Computed values

We ran BEEF-vdW on rescaled rev-vdW-DF2 geometries on fluorine in-diffusion at the Ni-terminated δ-Ni$_2$Si(100) surface (b<a<c axes, the most weakly bound of 5 adsorbed F atoms per cell (9.6 atoms/nm²), the others staying on the surface, from the minimum-energy site at the surface to the minimum-energy site in the 0–2.15 Å depth range) (remark: not checked against measurements; the layer reconstructs the surface, and other reconstructions may be lower; metastable, as a structure with another adatom moved lies lower; the saddle leads to a state with another adatom moved) and found that its overall barrier height excluding zero-point energy is 2.68 eV. We ran HSE06-D3(BJ)//r²SCAN+rVV10 with a CCSD(T) cluster correction on the etch step (*N)2(*NH)SiH + HF(g) + H2O(g) → (*N)(*NH)SiHF + *NH + H2O(g) (HF breaking the Si-N back bond (to *N), with H2O as the proton's relay) on β-Si$_3$N$_4$(0001) at 6.0 Si-H/nm² plus 6.0 NH/nm² (periodic slab with a lateral area of 1.50 nm²) (remark: r2SCAN+rVV10 missed its lab check on barriers; a better way to the gas may need less) and found that its effective barrier (largest energy rise from an earlier to a later state along the pathway, including desorption) is 1.02 eV. When the ligand transfer F* + SiHCl(CH3)2 → Cl* + SiHF(CH3)2, which hands Cl to a top Li atom (originally bonded to 5 F) on LiF(100) surface (lateral cell area of 1.18 nm²) is calculated with rev-vdW-DF2//r²SCAN+rVV10 (remark: r2SCAN+rVV10 missed its lab check on barriers; the product has a lower form; the saddle covers only part of the step), the overall activation energy with desorption included, taken as the largest climb from any state to a later one is 1.75 eV. When outward O diffusion at stepped Ir(211) (subsurface (up to 2.15 Å deep) → surface, most stable site of each, for the weakest-bound O at 5.5 atoms/nm² (4/cell), others still adsorbed) is calculated with rev-vdW-DF2 (remark: not checked against measurements; the highest saddle may be that of a move along the surface; the saddle leads to a state with a displaced host atom), the overall barrier height excluding zero-point energy is 0.06 eV. When the ligand transfer F* + Al(CH3)3 → CH3* + AlF(CH3)2, which hands CH3 to a top Al atom (originally bonded to 2 O and 2 F) on fluorinated α-Al$_2$O$_3$ (0001) surface with an F coverage of 10.2 nm⁻² (lateral cell area of 1.37 nm²) is calculated with RPBE//r²SCAN+rVV10 (remark: r2SCAN+rVV10 missed its lab check on barriers; a higher saddle may lie on the way; a more strongly bound state lies off this path; the saddle may be that of another motion; the starting site has a lower form), the overall activation energy with desorption included, taken as the largest climb from any state to a later one is 0.11 eV. We ran r²SCAN+rVV10 on rescaled rev-vdW-DF2 geometries on H diffusion into the Si-terminated MnP-type RhSi(011) surface (axis convention b < a < c, the least-bound H of an adlayer with θ(H) = 10.1 nm⁻² (8 per cell), other H atoms remaining on the surface, hop from the preferred site 0–2.15 Å deep to the preferred site 2.15–4.3 Å deep) (remark: not checked against measurements) and found that its overall barrier height excluding zero-point energy is 0.61 eV. When the reaction O-H* + RuCp2 → O-Ru(C5H5)* + CpH (first ligand exchange) on m-HfO$_2$($\bar{1}$11) surface with mixed hydroxylation, 2.3 bridging and 2.3 terminal OH per nm² (1.31 nm² slab cell) is calculated with rev-vdW-DF2//r²SCAN+rVV10 (remark: r2SCAN+rVV10 missed its lab check on barriers; the path ends above the lowest product, and the step's own rise may be far lower; the reference surface relaxed to a lower form), the overall reaction barrier, maximum energy rise from any state to a subsequent state, including product desorption is 2.75 eV. We ran RPBE//r²SCAN+rVV10 on the reaction O-AlMeCl* + OH → O-AlMe(OH)* + Cl (ligand's substitution by a radical; following O-H* + AlMe2Cl → O-AlMeCl* + CH4; the grafted Al is bonded to one O and one OH of the surface) on hydroxylated α-cristobalite SiO$_2$(101) with 4.9 single silanols per nm² (1.63 nm² slab cell) (remark: not checked against measurements; no saddle was found) and found that its overall reaction barrier, maximum energy rise from any state to a subsequent state, including product desorption is 0.19 eV.